First-principles data

PET-MAD-S 1.6 (machine-learned potential) gives orthorhombic BaMgAuGe$_2$ (space group #22) a volume of 23.1 Å³ per atom.
DFT-PBEsol gives the (010) surface of orthorhombic Y$_6$RhZn$_5$ (space group #65) (22.2 Å film) a work function of 3.55 eV.
AM05 gives a neutral Se-site vacancy ($\mathrm{V_{Se}}$) (site 2 of 2) in rhombohedral Ba$_4$SSe$_3$ (space group #166) (32-atom cell) (remark: doubtful: the moment doesn't fit the electron count, so bands are partly filled on this k-mesh) a net spin moment of the cell of 1.335 μB and a largest spin moment on one atom of 0.016 μB.
DFT-HSE06 predicts that monoclinic Ni$_3$PdB$_2$ (space group #6) has a calculated band gap of 0.00 eV.
DFT-PBEsol predicts that Ni substituting for Pd (site 4 of 4) in TaPd3 (space group P21/m) (1 in 24) has a density of states within about 0.4 eV of the Fermi level of 0.435 states/eV per atom.
DFT-r2SCAN gives monoclinic K$_3$LaF$_6$ (space group #12) a volume of 20.4 Å³ per atom.
SCAN+rVV10 gives a neutral Ge vacancy (site 2 of 2) in Ti2Pt2GeSi (space group R3m) (48-atom cell) (remark: doubtful) a net spin moment of the cell of 0.222 μB and a largest spin moment on one atom of 0.053 μB.
EAM (force field) gives the (001) surface of tetragonal Cu$_2$Al (space group #141) (16.7 Å film) a surface energy of 1.37 J/m².
DFT-r2SCAN predicts that monoclinic Ti$_7$CN$_6$ (space group #12) has a density of states within about 0.4 eV of the Fermi level of 0.390 states/eV per atom.
DFT-r2SCAN gives TiTa4Mo (space group P-1) a lattice constant a of 4.621 Å, a lattice constant b of 5.401 Å, a lattice constant c of 5.428 Å, a density of 13.79 g/cm³, a mean distance to the nearest neighbour of 2.753 Å and a mean distance from Ti to its 8 nearest neighbours of 2.850 Å.
HSE06+D3(BJ) predicts that Br incorporated on the I sublattice ($\mathrm{Br_{I}}$) (next to 2 Cd) in tetragonal CdZnI$_4$ (space group #115) (1 in 16) (remark: doubtful: it includes the strain energy of another functional's geometry) has a substitution energy of -0.23 eV.
DFT-r2SCAN predicts that triclinic Cd$_6$SeTe$_5$ (space group #1) has a lattice constant a of 4.584 Å, a lattice constant b of 7.508 Å and a lattice constant c of 12.12 Å.
HSE06+D3(BJ) gives a freestanding sheet of monoclinic WMo$_2$S$_6$ (space group #8) (2 layers) a mean electron mass of 0.35 electron masses.
PET-OMAD-S (machine-learned potential) gives In3Al2P4Sb (space group R3m) (remark: without LO-TO splitting) a top optical phonon of 419 cm⁻¹.
DFT-HSE06 gives the (010) surface of orthorhombic La$_2$NiSn$_4$ (space group #38) (6.8 Å film) a density of states within about 0.2 eV of the Fermi level of 0.560 states/eV per atom.
PET-MAD-S 1.6 (machine-learned potential) gives the (100) surface of tetragonal Pt$_2$CuGa (space group #139) (6.0 Å film) a surface energy of 1.84 J/m².
DFT-r2SCAN gives a (10-10) film of MoPd5 (about 8 Å thick ({11-20} on the underlying hexagonal axes)) a density of states within about 0.2 eV of the Fermi level of 0.960 states/eV per atom.
DFT-r2SCAN gives Cd incorporated on the Zn sublattice ($\mathrm{Cd_{Zn}}$) (site 2 of 3) in orthorhombic Ba$_2$Au$_3$Zn$_4$Sn (space group #21) (1 in 12) a density of states within about 0.4 eV of the Fermi level of 0.476 states/eV per atom.
DFT-HSE06 predicts that the (100) surface of tetragonal MgZn$_2$Se$_3$ (space group #119) (6.1 Å film) has a mean distance to the nearest neighbour of 2.447 Å, a distance between the film's outermost nuclei of 4.374 Å and a shortest distance between two atoms of 2.405 Å.
DFT-PBEsol predicts that a neutral Mg-on-Ag antisite defect ($\mathrm{Mg_{Ag}}$) in rhombohedral Mg$_4$Ag$_3$ (space group #148) (28-atom cell, Ag-rich) has a defect formation energy of 0.95 eV.
DFT-r2SCAN predicts that Zn incorporated on the Li sublattice ($\mathrm{Zn_{Li}}$) in tetragonal LiAg$_3$Br$_4$ (space group #121) (1 in 4) has a lattice constant a of 6.183 Å, a lattice constant c of 12.19 Å, a mean distance from the doped site to its 4 nearest neighbours of 2.484 Å and a change in volume per atom of 0.959 %.
DFT-r2SCAN gives the (110) surface of tetragonal Pt$_5$Pd$_3$ (space group #123) (5.9 Å film) (remark: doubtful) a density of states within about 0.2 eV of the Fermi level of 1.807 states/eV per atom.
r2SCAN+rVV10 predicts that BaFeO6I (space group P312) (remark: not the ground state) has a largest spin moment on one atom of 4.050 μB.
DFT-PBEsol gives the (110) surface of tetragonal TaMo$_8$ (space group #139) (20.0 Å film) a density of states within about 0.2 eV of the Fermi level of 0.671 states/eV per atom.